Computed values

Q: What does r²SCAN give for trigonal Ti7FeIn4N4 (space group P-3m1) (mid pair) (remark: doubtful)?
A: The net spin moment of the cell is 5.534 μB.

Q: What does r²SCAN give for Sc substituting for Ge (site 1 of 2) in GeSe2 (space group Fdd2) (1 in 12) (remark: doubtful)?
A: The net spin moment of the cell is 0.333 μB and the largest spin moment on one atom is 0.052 μB.

Task: estimate the GGA-PBEsol result for a neutral Bi vacancy in Bi2FeAlO6 (space group R-3) (40-atom cell) (remark: not the ground state).
Answer: net spin moment of the cell 17 μB and largest spin moment on one atom 3.594 μB

Q: What does LDA give for a rhodium substitutional on silicon in pyrite-type SiN2 (1 of 16 replaced)?
A: The net spin moment of the cell is 0.977 μB and the largest spin moment on one atom is 0.412 μB.

Task: estimate the GGA-PBEsol result for a titanium substitutional on scandium in trigonal RbScGeBr6 (space group P312) (1 of 6 replaced).
Answer: net spin moment of the cell 1 μB and largest spin moment on one atom 0.863 μB

Task: estimate the r²SCAN result for a neutral iodine vacancy (site 2 of 2) in triclinic MoTlOI4 (space group P1) (calculated in a cell of 28 atoms) (remark: not the ground state).
Answer: net spin moment of the cell 5 μB and largest spin moment on one atom 0.893 μB

Q: What does r²SCAN give for a neutral Ge vacancy in Na2TiGeO5 (space group P4/nmm) (36-atom cell)?
A: The net spin moment of the cell is 4 μB and the largest spin moment on one atom is 0.884 μB.

Q: What does BEEF-vdW give for a neutral germanium vacancy in tetragonal ScGeNbO6 (space group P42nm) (calculated in a cell of 36 atoms)?
A: The net spin moment of the cell is 2 μB and the largest spin moment on one atom is 0.622 μB.

Task: estimate the GGA-PBEsol result for Co substituting for Fe in FePO4 (space group C2221) (1 in 4) (remark: not the ground state).
Answer: net spin moment of the cell 19 μB and largest spin moment on one atom 3.756 μB

Q: What does LAK give for an iridium substitutional on silicon in orthorhombic Si2CN4 (space group Aea2) (dopant: Ir, 12.5%)?
A: The net spin moment of the cell is 1 μB and the largest spin moment on one atom is 0.555 μB.

Q: What does GGA-PBEsol give for an iron substitutional on indium in 3R-AgInO2 (dopant: Fe, 25%)?
A: The net spin moment of the cell is 5 μB and the largest spin moment on one atom is 3.976 μB.

Task: estimate the LDA+U+SOC result for a hafnium substitutional on gadolinium in monoclinic GdH2O2Cl (space group P21/m) (1 of 4 replaced) (remark: doubtful).
Answer: net spin moment of the cell 21.75 μB, largest spin moment on one atom 6.870 μB and largest orbital moment on one atom, in size 0.085 μB

Q: What does LDA give for a strontium substitutional on lutetium in fergusonite LuNbO4 (1 of 4 replaced) (remark: doubtful: the moment doesn't fit the electron count, so bands are partly filled on this k-mesh)?
A: The net spin moment of the cell is 0.568 μB and the largest spin moment on one atom is 0.051 μB.

Task: estimate the r2SCAN+D3(BJ)-ATM result for a germanium substitutional on oxygen (site 3 of 5) in monoclinic Y2O3 (space group C2/m) (1 of 27 replaced).
Answer: net spin moment of the cell 2 μB and largest spin moment on one atom 0.750 μB

Q: What does rev-vdW-DF2 give for a neutral sulfur-on-lead antisite (site 1 of 2) in orthorhombic Pb3SnS4 (space group Amm2) (calculated in a cell of 24 atoms)?
A: The net spin moment of the cell is 1.998 μB and the largest spin moment on one atom is 0.552 μB.

Q: What does r²SCAN give for a neutral copper vacancy in cubic CuInAl4O8 (space group F-43m) (calculated in a cell of 56 atoms)?
A: The net spin moment of the cell is 1 μB and the largest spin moment on one atom is 0.279 μB.

Task: estimate the GGA-PBEsol result for a phosphorus substitutional on oxygen (site 2 of 4) in monoclinic SrBi2O4 (space group C2/m) (1 of 16 replaced).
Answer: net spin moment of the cell 1 μB and largest spin moment on one atom 0.848 μB

Q: What does GGA-PBEsol give for a neutral platinum vacancy (next to 2 Ni, 8 Pt and 2 Zn) in orthorhombic Pt6NiZn2 (space group Fmmm) (calculated in a cell of 27 atoms) (remark: doubtful)?
A: The net spin moment of the cell is 1.506 μB.

Q: What does r2SCAN0 give for Pb substituting for Ga (site 3 of 8) in Ga8Te4Se3S (space group P1) (1 in 16) (remark: doubtful: a missing or small moment may come from starting with too little spin, or none)?
A: The net spin moment of the cell is 0.000 μB and the largest spin moment on one atom is 0.000 μB.

Task: estimate the r2SCAN+rVV10 result for a chromium substitutional on platinum in rhombohedral Sn3PtS7Te (space group R3m) (1 of 4 replaced) (remark: doubtful: the moment doesn't fit the electron count, so bands are partly filled on this k-mesh).
Answer: net spin moment of the cell 2.256 μB and largest spin moment on one atom 2.852 μB

Task: estimate the r²SCAN result for a neutral aluminum vacancy in monoclinic YInAlN3 (space group P21) (calculated in a cell of 36 atoms).
Answer: net spin moment of the cell 3 μB and largest spin moment on one atom 0.688 μB

Task: estimate the LDA result for Cs6Na3Ir3O2Cl16 (space group P-1) (far pair).
Answer: net spin moment of the cell 2 μB and largest spin moment on one atom 0.514 μB

Task: estimate the r²SCAN result for a neutral scandium vacancy (site 1 of 2) in rhombohedral Sc4InN5 (space group R-3m) (calculated in a cell of 30 atoms) (remark: doubtful: the moment doesn't fit the electron count, so bands are partly filled on this k-mesh).
Answer: net spin moment of the cell 2.177 μB and largest spin moment on one atom 0.215 μB

Task: estimate the r2SCAN+rVV10 result for H substituting for O in BaB2PbO6 (space group R-3) (1 in 24).
Answer: net spin moment of the cell 1 μB and largest spin moment on one atom 0.170 μB